GaMg2AgS4 [I-42m, No. 121]
functional: a calculation of effective masses (r²SCAN on HSE06's structure, without spin-orbit coupling)
abs(Ec↑ − Ec↓): 0.00 eV
energy separation to the next conduction band at the CBM: 0.98 eV
smallest separation ΔE_min to the next band for near-edge hole states: 0.24 eV
hole effective mass in the lightest direction: 2.31 m₀
hole effective mass in the heaviest direction: 6.12 m₀
depth of the highest opposite-spin valence state below the valence band maximum: 0.00 eV

RbBaPS4 [Pnma]
functional: a calculation of effective masses (r²SCAN on HSE06's structure, without spin-orbit coupling)
abs(Ec↑ − Ec↓): 0.00 eV
energy separation to the next conduction band at the CBM: 0.22 eV
smallest separation ΔE_min to the next band for near-edge hole states: 0.00 eV
hole effective mass in the lightest direction: 0.68 m₀
hole effective mass in the heaviest direction: 10.4 m₀
depth of the highest opposite-spin valence state below the valence band maximum: 0.00 eV

wurtzite-stannite CdCu2GeS4 [Pmn2_1, No. 31]
functional: a calculation of effective masses (r²SCAN on HSE06+D3's structure, without spin-orbit coupling)
abs(Ec↑ − Ec↓): 0.00 eV
energy separation to the next conduction band at the CBM: 0.71 eV
smallest separation ΔE_min to the next band for near-edge hole states: 0.02 eV
hole effective mass in the lightest direction: 0.50 m₀
hole effective mass in the heaviest direction: 1.98 m₀
depth of the highest opposite-spin valence state below the valence band maximum: 0.00 eV

Li10SiP2S12 [P4_2mc, No. 105]
functional: a calculation of effective masses (r²SCAN on HSE06's structure, without spin-orbit coupling)
abs(Ec↑ − Ec↓): 0.00 eV
energy separation to the next conduction band at the CBM: 0.56 eV
smallest separation ΔE_min to the next band for near-edge hole states: 0.00 eV
hole effective mass in the lightest direction: 5.65 m₀
hole effective mass in the heaviest direction: 5.68 m₀
depth of the highest opposite-spin valence state below the valence band maximum: 0.00 eV

SnZn2S4 [I-4, No. 82]
functional: a calculation of effective masses (r²SCAN on HSE06's structure, without spin-orbit coupling)
abs(Ec↑ − Ec↓): 0.00 eV
energy separation to the next conduction band at the CBM: 1.41 eV
smallest separation ΔE_min to the next band for near-edge hole states: 0.00 eV
hole effective mass in the lightest direction: 0.83 m₀
hole effective mass in the heaviest direction: 1.06 m₀
depth of the highest opposite-spin valence state below the valence band maximum: 0.00 eV

In4Bi2Se9 [P2_1/m, No. 11]
functional: a calculation of effective masses (r²SCAN on HSE06+D3's structure, without spin-orbit coupling)
abs(Ec↑ − Ec↓): 0.00 eV
energy separation to the next conduction band at the CBM: 0.32 eV
smallest separation ΔE_min to the next band for near-edge hole states: 0.03 eV
hole effective mass in the lightest direction: 0.61 m₀
hole effective mass in the heaviest direction: 4.77 m₀
depth of the highest opposite-spin valence state below the valence band maximum: 0.00 eV

Bi2PrO4Cl [P4/mmm, No. 123]
functional: r²SCAN
abs(Ec↑ − Ec↓): 0.00 eV
energy separation to the next conduction band at the CBM: 2.76 eV
smallest separation ΔE_min to the next band for near-edge hole states: 0.27 eV
hole effective mass in the lightest direction: 0.79 m₀
hole effective mass in the heaviest direction: 6.27 m₀
depth of the highest opposite-spin valence state below the valence band maximum: 0.00 eV

BiAgRb2Cl6 [Fm-3m, No. 225]
functional: r²SCAN
abs(Ec↑ − Ec↓): 0.00 eV
energy separation to the next conduction band at the CBM: 1.99 eV
smallest separation ΔE_min to the next band for near-edge hole states: 0.65 eV
hole effective mass in the lightest direction: 0.45 m₀
hole effective mass in the heaviest direction: 0.45 m₀
depth of the highest opposite-spin valence state below the valence band maximum: 0.00 eV

SnBi2Se4 [R-3m, No. 166]
functional: r²SCAN
abs(Ec↑ − Ec↓): 0.00 eV
energy separation to the next conduction band at the CBM: 1.01 eV
smallest separation ΔE_min to the next band for near-edge hole states: 0.76 eV
hole effective mass in the lightest direction: 0.18 m₀
hole effective mass in the heaviest direction: 0.30 m₀
depth of the highest opposite-spin valence state below the valence band maximum: 0.00 eV

La4Ga6O15 [Ima2]
functional: a calculation of effective masses (r²SCAN on HSE06's structure, without spin-orbit coupling)
abs(Ec↑ − Ec↓): 0.00 eV
energy separation to the next conduction band at the CBM: 1.26 eV
smallest separation ΔE_min to the next band for near-edge hole states: 0.00 eV
hole effective mass in the lightest direction: 7.37 m₀
hole effective mass in the heaviest direction: 24.74 m₀
depth of the highest opposite-spin valence state below the valence band maximum: 0.00 eV

Sn4CaTe5 [I4/mmm, No. 139]
functional: r²SCAN
abs(Ec↑ − Ec↓): 0.00 eV
energy separation to the next conduction band at the CBM: 0.12 eV
smallest separation ΔE_min to the next band for near-edge hole states: 0.20 eV
hole effective mass in the lightest direction: 0.05 m₀
hole effective mass in the heaviest direction: 0.25 m₀
depth of the highest opposite-spin valence state below the valence band maximum: 0.00 eV

ordered ZnSe0.2S0.8 [I-4m2, No. 119]
functional: a calculation of effective masses (r²SCAN on HSE06's structure, without spin-orbit coupling)
abs(Ec↑ − Ec↓): 0.00 eV
energy separation to the next conduction band at the CBM: 1.39 eV
smallest separation ΔE_min to the next band for near-edge hole states: 0.00 eV
hole effective mass in the lightest direction: 0.68 m₀
hole effective mass in the heaviest direction: 1.24 m₀
depth of the highest opposite-spin valence state below the valence band maximum: 0.00 eV

HfGeTe4 [Cmc2_1, No. 36]
functional: r²SCAN
abs(Ec↑ − Ec↓): 0.00 eV
energy separation to the next conduction band at the CBM: 0.00 eV
smallest separation ΔE_min to the next band for near-edge hole states: 0.16 eV
hole effective mass in the lightest direction: 0.29 m₀
hole effective mass in the heaviest direction: 0.87 m₀
depth of the highest opposite-spin valence state below the valence band maximum: 0.00 eV

ordered Mg0.8Hg0.2S [R3m, No. 160]
functional: a calculation of effective masses (r²SCAN on HSE06's structure, without spin-orbit coupling)
abs(Ec↑ − Ec↓): 0.00 eV
energy separation to the next conduction band at the CBM: 1.72 eV
smallest separation ΔE_min to the next band for near-edge hole states: 0.00 eV
hole effective mass in the lightest direction: 0.70 m₀
depth of the highest opposite-spin valence state below the valence band maximum: 0.00 eV
energy separation between the highest and second-highest valence bands at the VBM k-point: 0.00 eV

cubic PbTiO3 [Pm-3m]
functional: r²SCAN
abs(Ec↑ − Ec↓): 0.00 eV
energy separation to the next conduction band at the CBM: 0.00 eV
smallest separation ΔE_min to the next band for near-edge hole states: 1.03 eV
hole effective mass in the lightest direction: 0.48 m₀
hole effective mass in the heaviest direction: 0.48 m₀
depth of the highest opposite-spin valence state below the valence band maximum: 0.00 eV

ordered ZnSe0.25S0.75 [I-42m, No. 121]
functional: a calculation of effective masses (r²SCAN on HSE06's structure, without spin-orbit coupling)
abs(Ec↑ − Ec↓): 0.00 eV
energy separation to the next conduction band at the CBM: 1.28 eV
smallest separation ΔE_min to the next band for near-edge hole states: 0.00 eV
hole effective mass in the lightest direction: 0.77 m₀
hole effective mass in the heaviest direction: 0.78 m₀
depth of the highest opposite-spin valence state below the valence band maximum: 0.00 eV

Cd3TeS2 [Fdd2, No. 43]
functional: a calculation of effective masses (r²SCAN on HSE06's structure, without spin-orbit coupling)
abs(Ec↑ − Ec↓): 0.00 eV
energy separation to the next conduction band at the CBM: 1.81 eV
smallest separation ΔE_min to the next band for near-edge hole states: 0.00 eV
hole effective mass in the lightest direction: 0.68 m₀
hole effective mass in the heaviest direction: 1.84 m₀
depth of the highest opposite-spin valence state below the valence band maximum: 0.00 eV

BiO2 [C2/c]
functional: r²SCAN
abs(Ec↑ − Ec↓): 0.00 eV
energy separation to the next conduction band at the CBM: 1.33 eV
smallest separation ΔE_min to the next band for near-edge hole states: 0.15 eV
hole effective mass in the lightest direction: 1.27 m₀
hole effective mass in the heaviest direction: 4.59 m₀
depth of the highest opposite-spin valence state below the valence band maximum: 0.00 eV

ZnNa2SiO4 [Pc, No. 7]
functional: a calculation of effective masses (r²SCAN on HSE06's structure, without spin-orbit coupling)
abs(Ec↑ − Ec↓): 0.00 eV
energy separation to the next conduction band at the CBM: 3.46 eV
smallest separation ΔE_min to the next band for near-edge hole states: 0.00 eV
hole effective mass in the lightest direction: 3.43 m₀
hole effective mass in the heaviest direction: 30.5 m₀
depth of the highest opposite-spin valence state below the valence band maximum: 0.00 eV

Ba2Ga6O11 [Pnnm]
functional: a calculation of effective masses (r²SCAN on HSE06's structure, without spin-orbit coupling)
abs(Ec↑ − Ec↓): 0.00 eV
energy separation to the next conduction band at the CBM: 0.65 eV
smallest separation ΔE_min to the next band for near-edge hole states: 0.00 eV
hole effective mass in the lightest direction: 6.09 m₀
depth of the highest opposite-spin valence state below the valence band maximum: 0.00 eV
energy separation between the highest and second-highest valence bands at the VBM k-point: 0.00 eV

HgCu2SiS4 [Pmn2_1, No. 31]
functional: a calculation of effective masses (r²SCAN on HSE06+D3's structure, without spin-orbit coupling)
abs(Ec↑ − Ec↓): 0.00 eV
energy separation to the next conduction band at the CBM: 0.59 eV
smallest separation ΔE_min to the next band for near-edge hole states: 0.04 eV
hole effective mass in the lightest direction: 0.58 m₀
hole effective mass in the heaviest direction: 2.32 m₀
depth of the highest opposite-spin valence state below the valence band maximum: 0.00 eV

In2CuPS2 [Cm, No. 8]
functional: a calculation of effective masses (r²SCAN on HSE06's structure, without spin-orbit coupling)
abs(Ec↑ − Ec↓): 0.00 eV
energy separation to the next conduction band at the CBM: 2.23 eV
smallest separation ΔE_min to the next band for near-edge hole states: 0.03 eV
hole effective mass in the lightest direction: 0.28 m₀
hole effective mass in the heaviest direction: 9.79 m₀
depth of the highest opposite-spin valence state below the valence band maximum: 0.00 eV

PbCaTe2 [P4/mmm, No. 123]
functional: r²SCAN
abs(Ec↑ − Ec↓): 0.00 eV
energy separation to the next conduction band at the CBM: 0.13 eV
smallest separation ΔE_min to the next band for near-edge hole states: 0.75 eV
hole effective mass in the lightest direction: 0.14 m₀
hole effective mass in the heaviest direction: 0.27 m₀
depth of the highest opposite-spin valence state below the valence band maximum: 0.00 eV

Pb3TeSe2 [P-3m1, No. 164]
functional: r²SCAN
abs(Ec↑ − Ec↓): 0.00 eV
energy separation to the next conduction band at the CBM: 1.01 eV
smallest separation ΔE_min to the next band for near-edge hole states: 0.74 eV
hole effective mass in the lightest direction: 0.15 m₀
hole effective mass in the heaviest direction: 0.16 m₀
depth of the highest opposite-spin valence state below the valence band maximum: 0.00 eV

InCa2AsN4 [Pmn2_1, No. 31]
functional: a calculation of effective masses (r²SCAN on HSE06's structure, without spin-orbit coupling)
abs(Ec↑ − Ec↓): 0.00 eV
energy separation to the next conduction band at the CBM: 1.79 eV
smallest separation ΔE_min to the next band for near-edge hole states: 0.00 eV
hole effective mass in the lightest direction: 2.25 m₀
hole effective mass in the heaviest direction: 8.92 m₀
depth of the highest opposite-spin valence state below the valence band maximum: 0.00 eV

Bi4GeS7 [P-3m1, No. 164]
functional: r²SCAN
abs(Ec↑ − Ec↓): 0.00 eV
energy separation to the next conduction band at the CBM: 0.13 eV
smallest separation ΔE_min to the next band for near-edge hole states: 0.04 eV
hole effective mass in the lightest direction: 0.39 m₀
hole effective mass in the heaviest direction: 0.88 m₀
depth of the highest opposite-spin valence state below the valence band maximum: 0.00 eV

K2AsP2 [Fddd, No. 70]
functional: r²SCAN
abs(Ec↑ − Ec↓): 0.00 eV
energy separation to the next conduction band at the CBM: 0.16 eV
smallest separation ΔE_min to the next band for near-edge hole states: 0.00 eV
hole effective mass in the lightest direction: 1.90 m₀
hole effective mass in the heaviest direction: 3.59 m₀
depth of the highest opposite-spin valence state below the valence band maximum: 0.00 eV

Ca2PN3 [Cmce, No. 64]
functional: a calculation of effective masses (r²SCAN on HSE06's structure, without spin-orbit coupling)
abs(Ec↑ − Ec↓): 0.00 eV
energy separation to the next conduction band at the CBM: 0.21 eV
smallest separation ΔE_min to the next band for near-edge hole states: 0.03 eV
hole effective mass in the lightest direction: 0.42 m₀
hole effective mass in the heaviest direction: 9.98 m₀
depth of the highest opposite-spin valence state below the valence band maximum: 0.00 eV

Al3Ba3N5 [P-1, No. 2]
functional: a calculation of effective masses (r²SCAN on HSE06's structure, without spin-orbit coupling)
abs(Ec↑ − Ec↓): 0.00 eV
energy separation to the next conduction band at the CBM: 0.68 eV
smallest separation ΔE_min to the next band for near-edge hole states: 0.06 eV
hole effective mass in the lightest direction: 0.82 m₀
hole effective mass in the heaviest direction: 7.88 m₀
depth of the highest opposite-spin valence state below the valence band maximum: 0.00 eV